Calculated properties

| formula | system | method | remark | result |
|---|---|---|---|---|
| gaseous VMe | name: methylvanadium | B2GP-PLYP-D3(BJ)//ωB97X-D3(BJ) | not checked against measurements; a structure keeps a stray imaginary mode | adiabatic ionization energy 6.66 eV |
| gaseous TiClBr3 | name: tribromochlorotitanium | PBE0-D3(BJ)//ωB97X-D3(BJ) | not checked against measurements | adiabatic ionization energy 10.24 eV; vertical electron affinity 2.45 eV; adiabatic electron affinity 2.94 eV; anion vertical detachment energy 3.28 eV |
| gaseous Fe(NO)2 | name: dinitrosyliron | PBE0-D3(BJ)//ωB97X-D3(BJ) | not checked against measurements | adiabatic ionization energy 7.90 eV; vertical electron affinity 1.55 eV |
| gaseous ReO2H | name: hydridodioxorhenium | CCSD(T)//ωB97X-D3(BJ) | not checked against measurements; a ground state's spin is unsure | adiabatic ionization energy 9.29 eV; vertical electron affinity 2.40 eV; adiabatic electron affinity 2.52 eV |
| gaseous BMe(OSiH3) | name: methyl(siloxo)boron | ωB97M-V//ωB97X-D3(BJ) | not checked against measurements | adiabatic ionization energy 5.40 eV |
| gaseous GaMe2Cl | name: chlorodimethylgallium | r²SCAN-D4//ωB97X-D3(BJ) | not checked against measurements | adiabatic ionization energy 9.16 eV; adiabatic electron affinity 0.52 eV; anion vertical detachment energy 1.51 eV |
| gaseous GaH(NHMe) | name: hydrido(methylamido)gallium | ωB97M-V//ωB97X-D3(BJ) | not checked against measurements | adiabatic ionization energy 6.63 eV |
| gaseous SnMe2(CH2SiMe3) | name: dimethyl(trimethylsilylmethyl)tin | ωB97M-V//ωB97X-D3(BJ) | not checked against measurements | adiabatic ionization energy 5.96 eV |
| gaseous GaCl(NEtMe) | name: chloro(ethylmethylamido)gallium | CCSD(T)//ωB97X-D3(BJ) | not checked against measurements; the ion is at best metastable | adiabatic ionization energy 6.94 eV |
| gaseous GeF2I2 | name: difluorodiiodogermane | B2GP-PLYP-D3(BJ)//ωB97X-D3(BJ) | not checked against measurements | adiabatic ionization energy 9.99 eV; adiabatic electron affinity 2.30 eV |
| gaseous AlHMe | name: hydrido(methyl)aluminium | PBE0-D3(BJ)//ωB97X-D3(BJ) | - | adiabatic ionization energy 6.67 eV |
| gaseous IrO2F | name: fluorodioxoiridium | CCSD(T)//ωB97X-D3(BJ) | not checked against measurements; spin-contaminated | adiabatic ionization energy 11.00 eV |
| gaseous LaI3 | name: lanthanum triiodide | CCSD(T)//ωB97X-D3(BJ) | not checked against measurements | adiabatic ionization energy (the cation is rearranged) 8.72 eV; adiabatic electron affinity 1.94 eV |
| gaseous OsOCl | name: chlorooxoosmium | ωB97M-V//ωB97X-D3(BJ) | not checked against measurements; a ground state's spin is unsure | adiabatic ionization energy 9.41 eV |
| gaseous ZnEt(NMe3) | name: ethyl(trimethylamine)zinc | ωB97M-V//ωB97X-D3(BJ) | not checked against measurements | adiabatic ionization energy 4.63 eV |
| gaseous SiFCl3 | name: trichlorofluorosilane | r²SCAN-D4//ωB97X-D3(BJ) | - | adiabatic ionization energy 11.36 eV |